DFT results

HISS gives Cu substituting for Bi in rhombohedral BiAlO3 in R3c (1 in 8) a computed widest band gap in the vicinity of the Fermi level of 2.337 eV, a computed highest occupied to lowest unoccupied eigenvalue gap of 1.623 eV, a M_tot per cell of 2 Bohr magnetons and a largest atomic spin magnetic moment of 0.886 Bohr magnetons.
HSE06 gives SrGe2O5 in P-1 a computed widest band gap in the vicinity of the Fermi level of 4.341 eV and a computed highest occupied to lowest unoccupied eigenvalue gap of 4.341 eV.
AK13 predicts that a neutral Cd vacancy (site 3 of 5) in MgCd5S6 in P3m1 (48-atom cell) has a computed widest band gap in the vicinity of the Fermi level of 2.871 eV and a computed highest occupied to lowest unoccupied eigenvalue gap of 0.000 eV.
PBE0 gives Hg4SSe2Te in Pmm2 (remark: doubtful) a computed widest band gap in the vicinity of the Fermi level of 0.380 eV and a computed highest occupied to lowest unoccupied eigenvalue gap of 0.380 eV.
HSE06 gives SrCa2PbTe4 in P2/m a computed widest band gap in the vicinity of the Fermi level of 2.696 eV and a computed highest occupied to lowest unoccupied eigenvalue gap of 2.696 eV.
HSE06 gives an I-for-Te substitution (site 1 of 5) in ordered CdSe0.375Te0.625 in P3m1 (6.67% I) a computed widest band gap in the vicinity of the Fermi level of 0.860 eV and a computed highest occupied to lowest unoccupied eigenvalue gap of 0.000 eV.
HSE06 predicts that a Si-for-As substitution in LiSeAsS in Cm (25% Si) has a computed widest band gap in the vicinity of the Fermi level of 0.281 eV and a computed highest occupied to lowest unoccupied eigenvalue gap of 0.000 eV.
LDA predicts that a neutral Y monovacancy (site 3 of 4) in Y6ScInN8 in P2/m (32-atom cell) has a computed widest band gap in the vicinity of the Fermi level of 0.925 eV and a computed highest occupied to lowest unoccupied eigenvalue gap of 0.000 eV.
HSE06 predicts that MgCoCuO4 in Imma has a computed widest band gap in the vicinity of the Fermi level of 1.580 eV, a computed highest occupied to lowest unoccupied eigenvalue gap of 1.580 eV and a largest atomic spin magnetic moment of 1.095 Bohr magnetons.
vdW-DF-cx predicts that TlSbSe2 in P1 has a computed widest band gap in the vicinity of the Fermi level of 0.411 eV and a computed highest occupied to lowest unoccupied eigenvalue gap of 0.411 eV. In experiments on TlSbSe2 (monoclinic, P21), the band gap is 0.82 eV (single crystal).
evGW@r2SCAN gives a Pb-for-Ca substitution in CaAl2O4 (monocalcium aluminate) in P21/m (1 in 4) a computed widest band gap in the vicinity of the Fermi level of 6.566 eV and a computed highest occupied to lowest unoccupied eigenvalue gap of 6.566 eV.
HISS predicts that a Bi-for-P substitution (site 3 of 3) in In4P2AsSb in Pmm2 (1 in 8) has a computed widest band gap in the vicinity of the Fermi level of 0.508 eV and a computed highest occupied to lowest unoccupied eigenvalue gap of 0.508 eV.
HSE06 predicts that V substituting for Cu in Cu2ZnSnS4 in I-42m (1 in 8) (remark: doubtful: the moment doesn't fit the electron count, so bands are partly filled on this k-mesh) has a computed widest band gap in the vicinity of the Fermi level of 0.230 eV, a computed highest occupied to lowest unoccupied eigenvalue gap of 0.000 eV, a M_tot per cell of 2.999 Bohr magnetons and a largest atomic spin magnetic moment of 2.487 Bohr magnetons.
DSH gives a neutral H monovacancy (site 1 of 3) in LiYB4H16 in P-42m (44-atom cell) (remark: doubtful) a computed widest band gap in the vicinity of the Fermi level of 4.351 eV.
HSE06 predicts that Pd substituting for Si in SiO2 in P6322 (1 in 12) has a computed widest band gap in the vicinity of the Fermi level of 4.062 eV, a computed highest occupied to lowest unoccupied eigenvalue gap of 1.334 eV, a M_tot per cell of 2 Bohr magnetons and a largest atomic spin magnetic moment of 1.071 Bohr magnetons. When undoped SiO2 (amorphous, fused silica) is measured, the band gap is 9.0 eV (298 K).
HSE12 gives Ag2ZnI4 (silver tetraiodozincate) in Pmn21 a computed widest band gap in the vicinity of the Fermi level of 3.628 eV and a computed highest occupied to lowest unoccupied eigenvalue gap of 3.628 eV.
mBJ gives C40 chromium disilicide in P6222 a computed widest band gap in the vicinity of the Fermi level of 0.542 eV and a computed highest occupied to lowest unoccupied eigenvalue gap of 0.542 eV. In experiments on CrSi2 (P6222), the band gap is 0.3 eV (approximate value).
OFR2 predicts that a neutral Te monovacancy (site 1 of 2) in ScSb3Se4Te2 in P1 (30-atom cell) has a computed widest band gap in the vicinity of the Fermi level of 0.567 eV and a computed highest occupied to lowest unoccupied eigenvalue gap of 0.567 eV.
HSE06 predicts that a Hf-for-vanadium substitution (site 2 of 2) in Sc3VO6 in R-3 (1 in 4) (remark: doubtful) has a computed widest band gap in the vicinity of the Fermi level of 2.196 eV.
HSE06 predicts that MgV2O6 in C2/m has a computed widest band gap in the vicinity of the Fermi level of 4.253 eV and a computed highest occupied to lowest unoccupied eigenvalue gap of 4.253 eV.
HSE06 predicts that a neutral Ba interstitial in Ba3NiN2O in P4/mmm (28-atom cell) has a computed widest band gap in the vicinity of the Fermi level of 0.961 eV, a computed highest occupied to lowest unoccupied eigenvalue gap of 0.961 eV, a M_tot per cell of 6 Bohr magnetons and a largest atomic spin magnetic moment of 1.240 Bohr magnetons.
HSE06 predicts that a Rb-for-Ba substitution in Ba2LaTaO6 in C2/m (12.5% Rb) has a computed widest band gap in the vicinity of the Fermi level of 4.900 eV, a computed highest occupied to lowest unoccupied eigenvalue gap of 0.117 eV, a M_tot per cell of 1 Bohr magnetons and a largest atomic spin magnetic moment of 0.153 Bohr magnetons.
r2SCAN predicts that a Tl-for-K substitution in K2LiGaF6 in Fm-3m (1 in 6) has a computed widest band gap in the vicinity of the Fermi level of 5.496 eV and a computed highest occupied to lowest unoccupied eigenvalue gap of 5.496 eV.
HSE06+D3(BJ) predicts that a Se-for-Te substitution in ordered GaTe0.25S0.75 in Cm (1 in 4) has a computed widest band gap in the vicinity of the Fermi level of 1.996 eV and a computed highest occupied to lowest unoccupied eigenvalue gap of 1.996 eV.